Calculated properties

Compound  Symmetry  Case  Theory  Remark  Δρ0,avg/c in the dilute limit [μΩ cm per at.%]  Specific residual resistivity along the a axis (dilute limit) [μΩ cm per at.%]  Residual resistivity increase per at.% of defects along [010], dilute limit [μΩ cm per at.%]  Specific residual resistivity along the c axis (dilute limit) [μΩ cm per at.%]
TiSi2  Cmcm  Si vacancy, the 4c Si site whose nearest neighbor is Si at 2.38 Å  r2SCAN + defect scattering theory  not checked against measurements  41.8  30.9  69.5  25.0